HSE06 hybrid DFT predicts that MnNi5Ga6 (space group Immm) (-1% biaxial strain in the (001) plane) (remark: not the ground state; doubtful: it relaxed to a cell whose proportions differ from the given one's by over 8%) has a volume of 12.5 Å³ per atom.